Computed values

With transition-state theory on r2SCAN+rVV10, we obtain for tricarbonyl(trimethylenemethane)ruthenium adsorbed on a full inhibitor layer of 1,3-dimethylimidazol-2-ylidene (bound by IMe + H* → C5H9N2*; 0.7 per nm²) on amorphous SiO2 with a methylated surface, used as a model of SiOCH, having 2.8 Si-CH3 and 1.4 OH per square nanometer (10 Pa gas pressure, 1.45 nm² cell) (remark: not checked against measurements; one patch of a glass that a learned potential made; the slab may have a lower form; with estimated vibrations) a log₁₀ of the equilibrium fractional surface coverage of the undissociated molecule at 250 °C, reactions excluded of -9.2.